Calculated properties

Y2CoNiGe4 in Amm2 / r2SCAN / mean interband ε2 from 800 to 2500 nm 24
hexagonal intermetallic MnNi6Sn in P-6m2 / r2SCAN / permittivity at 633 nm (ε1) -11 / permittivity at 633 nm (ε2) 23
monoclinic CaSb3O13P3 in P2_1/m / r2SCAN / mean electron mass 1.10 electron masses
monoclinic Bi5Ga2O12 (bismuth gallium oxide) in C2/m / r2SCAN / electrons per atom (filled shells, Ga 4p) 0.7 / band centre from the Fermi level (filled shells, Ga 4p) -3.97 eV / electrons per atom (filled shells, O 2p) 5.0 / band centre from the Fermi level (filled shells, O 2p) -2.80 eV